Sn4S5TeSe2 in Cm
functional: SCAN
remark: doubtful: it includes the strain energy of another functional's geometry
energy of mixing from Sn4S5Se3 and Sn4S5Te3 in the R3m structure: 4.370 meV/atom